With PBE, we obtain for marcasite-type ruthenium diphosphide (space group Pnnm) a G-modulus of 139 GPa and a modulus of elasticity of 335 GPa.
Calculations on CoHfB4 (space group Cmmm) with r²SCAN yield a G-modulus of 181.2 GPa and a modulus of elasticity of 440 GPa.
Calculations on HfScLiS3 (space group P3m1) with r²SCAN yield a G-modulus of 49 GPa and a modulus of elasticity of 121 GPa.
Calculations on HgCuCs2Cl6 (space group P42/mnm) with r2SCAN+rVV10 yield a G-modulus of 14 GPa and a modulus of elasticity of 34 GPa.
Calculations on IrCu3Al6 (space group P3m1) with r²SCAN yield a G-modulus of 84.1 GPa and a modulus of elasticity of 207 GPa.
With r²SCAN, we obtain for Ti2ReB3 (space group Cmcm) a G-modulus of 225 GPa and a modulus of elasticity of 531 GPa.
With PBE, we obtain for CoVSi (space group Pnma) a G-modulus of 113.8 GPa and a modulus of elasticity of 290 GPa.
With PBE, we obtain for LuBiO4 (space group P2/c) a G-modulus of 35 GPa and a modulus of elasticity of 96 GPa.
Calculations on Ru2Sm (space group R-3m) with PBE yield a G-modulus of 32.6 GPa and a modulus of elasticity of 91 GPa.
With r²SCAN, we obtain for IrEuGe2 (space group Cmcm) a G-modulus of 32 GPa and a modulus of elasticity of 86 GPa.
With r2SCAN+U, we obtain for Al2VO4(PO4) (space group P3221) a G-modulus of 25 GPa and a modulus of elasticity of 55 GPa.
Calculations on Ni3MgB2 (space group P6222) with PBE yield a G-modulus of 87 GPa and a modulus of elasticity of 226 GPa.